crystal & system & method & remark & net growth per cycle (GPC) of Ir at 100 °C [atoms/nm²] \\
\hline
ABC-type thermal ALD of Ir on Ir(111) (A = Ir(C2H4)2Cp, B = NH$_3$, C = H$_2$) & doses: 10 Pa for 2 s then 100 Pa for 10 s then 100 Pa for 10 s, with 5 s purges & a mean-field microkinetic model on rev-vdW-DF2 (worse than guessing on published processes) & this model missed its lab check; the model has no sink for the precursor's carbon, so any that stays limits growth; no growth of Ir; that may be false, as this functional puts deposition too far uphill & 0.00 \\